Simulation summary

Formula, Case, Functional, Remark, Result
bare Cu(111), "one impact of a neutral 50 eV Ar atom, incident at 55° from the normal, on a line that passes 1.26 Å from Cu at the top and 0.38 Å from Cu at the top, slab at 0 K, depths below the host's highest atom, negative above it", r²SCAN molecular dynamics, "one trajectory, not a mean", projectile d_NN (t = 26.1 fs) 1.66 angstrom; projectile d_NN (t = 30.7 fs) 1.54 angstrom; projectile d_NN (t = 41.4 fs) 1.46 angstrom; projectile d_NN (t = 56.2 fs) 2.71 angstrom; projectile d_NN (t = 71.5 fs) 3.41 angstrom; projectile d_NN (t = 86.8 fs) 4.43 angstrom
bare W(100), "one impact of a neutral 25 eV He atom, incident along the normal, on a line that passes 1.86 Å from W at the top and 1.91 Å from W at the top, slab at 0 K, depths below the host's highest atom, negative above it", r²SCAN molecular dynamics, "one trajectory, not a mean", projectile d_NN (t = 276.2 fs) 1.71 angstrom
rearranged amorphous Si3N4 with NH2 and NH groups, "one impact of a neutral 5 eV Cl atom, incident along the normal, aimed at a point 0.1 Å from the highest Si atom, on a line that passes 0.60 Å from H 0.7 Å above the top and 0.66 Å from N at the top, slab at 0 K, depths below the host's highest atom, negative above it", r²SCAN molecular dynamics, "one trajectory, not a mean; a learned potential made the glass", projectile d_NN (t = 99.2 fs) 1.94 angstrom; projectile d_NN (t = 115.4 fs) 2.11 angstrom; projectile d_NN (t = 156.1 fs) 2.06 angstrom; projectile d_NN (t = 196.1 fs) 2.17 angstrom; projectile d_NN (t = 236.7 fs) 2.07 angstrom; projectile d_NN (t = 277.3 fs) 2.00 angstrom
freestanding monolayer h-BN, "one impact of a neutral 25 eV Cl atom, incident along the normal, on a line that passes 0.71 Å from B at the top and 0.73 Å from N at the top, slab at 0 K, depths below the host's highest atom, negative above it", r²SCAN molecular dynamics, "one trajectory, not a mean", projectile d_NN (t = 0.8 fs) 3.48 angstrom; projectile d_NN (t = 6.1 fs) 2.87 angstrom; projectile d_NN (t = 11.5 fs) 2.26 angstrom; projectile d_NN (t = 16.9 fs) 1.68 angstrom; projectile d_NN (t = 22 fs) 1.38 angstrom; projectile d_NN (t = 25.2 fs) 1.49 angstrom
Si-CH3-capped amorphous SiO2 with 4.1 groups per nm², "one impact of a neutral 15 eV Ar atom, incident along the normal, on a line that passes 0.98 Å from H 1.2 Å above the top and 1.54 Å from H 1.4 Å above the top, slab at 0 K, depths below the host's highest atom, negative above it", r²SCAN molecular dynamics, "one trajectory, not a mean; a learned potential made the glass", projectile d_NN (t = 1.3 fs) 2.97 angstrom; projectile d_NN (t = 8.8 fs) 2.39 angstrom; projectile d_NN (t = 16.3 fs) 1.98 angstrom; projectile d_NN (t = 25.3 fs) 1.97 angstrom; projectile d_NN (t = 31.3 fs) 1.98 angstrom; projectile d_NN (t = 35.8 fs) 1.89 angstrom
bare Mo(110), "one impact of a neutral 50 eV Ar atom, incident at 75° from the normal, on a line that passes 1.83 Å from Mo at the top and 1.43 Å from Mo at the top, slab at 0 K, depths below the host's highest atom, negative above it", r²SCAN molecular dynamics, "one trajectory, not a mean", projectile d_NN (t = 26 fs) 3.22 angstrom; projectile d_NN (t = 30.2 fs) 3.21 angstrom; projectile d_NN (t = 63.9 fs) 2.12 angstrom; projectile d_NN (t = 76.9 fs) 1.98 angstrom; projectile d_NN (t = 89.9 fs) 2.32 angstrom; projectile d_NN (t = 119.9 fs) 2.99 angstrom
"initially bare TiN(100), after 5.6 exchanges per nm² of N for O", "one impact of a neutral 25 eV Ar atom, incident along the normal, aimed at a point 0.1 Å from the highest Ti atom, on a line that passes 0.10 Å from Ti 0.2 Å below the top and 1.94 Å from N at the top, slab at 0 K, depths below the host's highest atom, negative above it", r²SCAN molecular dynamics, "one trajectory, not a mean", projectile d_NN (t = 44.9 fs) 2.61 angstrom; projectile d_NN (t = 63.5 fs) 3.11 angstrom; projectile d_NN (t = 81.6 fs) 3.41 angstrom; projectile d_NN (t = 98.6 fs) 3.76 angstrom; projectile d_NN (t = 114.1 fs) 3.99 angstrom; projectile d_NN (t = 130.9 fs) 4.28 angstrom
Si(100)-(2×1) with Br-saturated dimers (1 Br on each dimer Si), "one impact of a neutral 25 eV Br atom, incident along the normal, on a line that passes 0.93 Å from Br 2.1 Å above the top and 0.70 Å from Si at the top, slab at 0 K, depths below the host's highest atom, negative above it", r²SCAN molecular dynamics, "one trajectory, not a mean", projectile d_NN (t = 1.2 fs) 4.02 angstrom; projectile d_NN (t = 9.2 fs) 3.41 angstrom; projectile d_NN (t = 17.3 fs) 2.81 angstrom; projectile d_NN (t = 25.4 fs) 2.23 angstrom; projectile d_NN (t = 34.1 fs) 1.76 angstrom; projectile d_NN (t = 37 fs) 1.70 angstrom
bare monoclinic HfO2(-111) slab, "one impact of a neutral 25 eV Ar atom, incident at 75° from the normal, on a line that passes 1.67 Å from Hf 0.9 Å below the top and 1.94 Å from O 0.4 Å below the top, slab at 0 K, depths below the host's highest atom, negative above it", r²SCAN molecular dynamics, "one trajectory, not a mean", projectile d_NN (t = 170.4 fs) 4.04 angstrom
bare MgO(100) surface, "one impact of a neutral 50 eV Ar atom, incident along the normal, aimed at a point 0.1 Å from the highest Mg atom, on a line that passes 0.10 Å from Mg at the top and 0.09 Å from O 2.1 Å below the top, slab at 0 K, depths below the host's highest atom, negative above it", r²SCAN molecular dynamics, "one trajectory, not a mean", projectile d_NN (t = 28 fs) 1.99 angstrom; projectile d_NN (t = 69.4 fs) 2.42 angstrom; projectile d_NN (t = 112.9 fs) 2.74 angstrom; projectile d_NN (t = 148.3 fs) 2.68 angstrom; projectile d_NN (t = 165.2 fs) 3.00 angstrom; projectile d_NN (t = 200.7 fs) 4.21 angstrom
bare amorphous InGaZnO4, "one impact of a neutral 5 eV F atom, incident along the normal, aimed at a point 0.1 Å from the highest In atom, on a line that passes 1.69 Å from O at the top and 0.10 Å from In 1.2 Å below the top, slab at 0 K, depths below the host's highest atom, negative above it", r²SCAN molecular dynamics, "one trajectory, not a mean; a learned potential made the glass", projectile d_NN (t = 56.4 fs) 2.83 angstrom; projectile d_NN (t = 74.4 fs) 3.38 angstrom
1L-MoS2, "one impact of a neutral 25 eV Kr atom, incident along the normal, on a line that passes 1.44 Å from S at the top and 1.89 Å from S at the top, slab at 0 K, depths below the host's highest atom, negative above it", r²SCAN molecular dynamics, "one trajectory, not a mean", projectile d_NN (t = 1.3 fs) 3.83 angstrom; projectile d_NN (t = 9.8 fs) 3.24 angstrom; projectile d_NN (t = 18.5 fs) 2.69 angstrom; projectile d_NN (t = 27.4 fs) 2.24 angstrom; projectile d_NN (t = 37.6 fs) 2.07 angstrom; projectile d_NN (t = 54.3 fs) 2.27 angstrom